Calculated properties

At the r²SCAN level, the N(O)–Mg(Hf) complex in monoclinic HfO2 shows an energy of the lowest-lying structure found with net charge -3 and pair distance 3.84 Å, referenced to the closest pair of -0.41 eV, an energy of the lowest-lying structure found with net charge -3 and pair distance 4.02 Å, referenced to the closest pair of -0.34 eV, an energy of the lowest-lying structure found with net charge -3 and pair distance 4.24 Å, referenced to the closest pair of -0.41 eV, an energy of the lowest-lying structure found with net charge -3 and pair distance 4.36 Å, referenced to the closest pair of -0.44 eV, an energy of the lowest-lying structure found with net charge -3 and pair distance 4.45 Å, referenced to the closest pair of -0.38 eV and an energy of the lowest-lying structure found with net charge -3 and pair distance 4.49 Å, referenced to the closest pair of -0.31 eV.

At the r2SCAN with HSE06 band edges level, the Zn(Cu) defect in CuZn3InS5 [P1, triclinic] (site 1a at 0.5 0.87 0.4) (remark: further charges may be stable) shows an unpaired-electron count n_unp at a net charge of +1 of 0.00 and an unpaired-electron count n_unp at a net charge of 0 of 1.

At the r²SCAN level, CrAu4 (121) [I4/m, tetragonal] (top layer CrAu4, then CrAu4) shows a m_loc of the uppermost Cr sites of 3.88 Bohr magnetons.

According to r2SCAN+rVV10 with HSE06 band edges, In on Li's site in K2LiInAs2 [Cmce] (remark: further charges may be stable) has a (2+/1+) CTL above the VBM of 1.14 eV, a (2+/1+) CTL below the CBM of 0.27 eV, a (1+/0) CTL above the VBM of 1.32 eV and a (1+/0) CTL below the CBM of 0.10 eV.

According to r²SCAN, YTi2Al4 (101) [I4/mmm, tetragonal] (top layer 2 Al, then Ti) has a m_loc of the uppermost Ti sites of 1.03 Bohr magnetons.

According to r²SCAN, the neutral V(Ru) defect in CsCl-type TiRu (Ru-rich) has a defect formation energy without geometry optimisation of 3.15 eV and a ΔM_net of 0.0 Bohr magnetons.

According to HSE, orthorhombic CsPbBr3 (100) (top layer Br, then Cs, from the bulk band edges) has an ionization potential (IP) of 6.65 eV. Experiment gives CsPbBr3 (orthorhombic perovskite, Pnma) an ionisation energy of 5.3 eV (polycrystalline film, measured in air, photoelectron spectroscopy in air).

According to r2SCAN with HSE06 band edges, the N(O) defect in BaZr(BO3)2 [R-3, rhombohedral] has a (1+/0) CTL above the VBM of 1.17 eV, a (1+/0) CTL below the CBM of 4.89 eV, a (0/1-) CTL above the VBM of 2.46 eV and a (0/1-) CTL below the CBM of 3.60 eV.

At the DD-RSH-CAM level, the H(i) defect in HfZr3O8 [I-42m, tetragonal] shows a (1+/1-) CTL above the VBM of 4.72 eV and a (1+/1-) CTL below the CBM of 2.10 eV.

At the HSE level, the V(Zr) defect in HfZrO4 [Pc, monoclinic] (an ordered alloy) (remark: v_Zr can rearrange into a lower defect) shows a metastable (2-/3-) CTL above the VBM of 2.10 eV, a metastable (2-/3-) CTL below the CBM of 3.49 eV, a metastable (3-/4-) CTL above the VBM of 1.77 eV and a metastable (3-/4-) CTL below the CBM of 3.81 eV.

According to HSE, AuCrS2 (10-11) [R-3m, rhombohedral] (top layer a half-occupied layer of Cr, then S, from the bulk band edges) has an ionization potential (IP) of 4.69 eV.

At the r²SCAN level, a random solid solution of Zn0.625Cu0.375O [P6_3mc, hexagonal] shows a volume of 11.6 Å^3/atom.

According to r²SCAN, the (0001) surface of Zr5CoSb3 [P63/mcm] (ending in half a plane of Zr2Co over Zr3Sb3) has a specific surface energy of 1.34 J/m2.

According to r2SCAN with HSE06 band edges, the Sb(Si) defect in beta-SiB3 (site 8i at 0.23 0.25 0.56) (remark: further charges may be stable) has a (1+/0) CTL above the VBM of 2.13 eV and a (1+/0) CTL below the CBM of 0.05 eV.

According to r²SCAN, the neutral V(O) defect in Na2Th(PO4)2 [C2/c, monoclinic] (site 8f at 0.21 0.37 0.25, O-rich) has a ΔEf of 4.67 eV.

At the r2SCAN+U+rVV10 level, MnGe2Br6 [C2/m, monoclinic] shows a layer exfoliation energy of 12.4 meV/Å^2, an E_exf per atom of 56 meV per atom, a monolayer ionization potential of 6.56 eV and a depth of the monolayer conduction band minimum below the vacuum level of 3.64 eV.

At the r2SCAN with HSE06 band edges level, the S(N) defect in MgCN2 [R-3m, rhombohedral] shows a (2-/3-) CTL above the VBM of 5.05 eV and a (2-/3-) CTL below the CBM of 0.03 eV.

According to r2SCAN+rVV10 with HSE06 band edges, the O(Te) defect in LaGaTe2 [P2_1/m, monoclinic] (site 2e at 0.7 0.25 0.42) (remark: further charges may be stable) has an emission linewidth at 300 K for hole capture by the -2 charge state of 0.31 eV.

According to r2SCAN with HSE06 band edges, the N(O) defect in SrZr(PO4)2 [P-1, triclinic] (site 2i at 0.19 0.42 0.97, in the growth that favours it most) has a ΔHf (EF = E_VBM + Eg/2) of 1.54 eV.

According to r2SCAN+rVV10 with HSE06 band edges, the H(i) defect in beta-GaSe has a zero-phonon line energy E_ZPL for capture of a hole by the defect with charge 0 of 1.12 eV and a reorganization energy for hole capture by the q = 0 defect of 1.53 eV.

At the r2SCAN with HSE06 band edges level, the V(Cu) defect in CuBO2 [I-42d, tetragonal] (remark: further charges may be stable; Its formation energy is below zero at every Fermi level, so either the crystal takes up this defect in bulk, or a competing phase that would limit it isn't listed) shows a zero-phonon line (ZPL) for electron capture at q = 0 of 1.80 eV, a lattice relaxation energy for electron capture by the 0 charge state of 0.71 eV, a mean phonon energy ħω for electron capture at q = 0 of 88 meV, a lower bound on the HR factor for electron capture at charge 0 of 8.1, a classical barrier for nonradiative electron capture in the 0 charge state of 0.42 eV and an emission peak energy for radiative electron capture in charge state 0 of 1.09 eV.

According to r2SCAN+rVV10 with HSE06 band edges, the V(Te) defect in trigonal Te [P3_121, trigonal] (in the growth that favours it most) (remark: further charges may be stable) has a ΔHf (EF = E_VBM + Eg/2) of 0.99 eV.

At the r2SCAN with HSE06 band edges level, the Pb(Bi) defect in Bi3Ga5O12 [Ia-3d, cubic] shows a (1+/0) CTL above the VBM of 1.19 eV, a (1+/0) CTL below the CBM of 3.22 eV, a (0/1-) CTL above the VBM of 1.21 eV and a (0/1-) CTL below the CBM of 3.20 eV.

At the r2SCAN+rVV10 with HSE06 band edges level, the F(O) defect in CdMoTeO6 [P-42_1m, tetragonal] (site 4e at 0.18 0.68 0.43) (remark: further charges may be stable) shows an unpaired-electron count n_unp at a net charge of +1 of 0.00 and an unpaired-electron count n_unp at a net charge of 0 of 1.